* Y4Sb3Bi in Pm-3m, no. 221, As-on-Bi substitution, 1 in 4: r²SCAN substitution energy -1.2 eV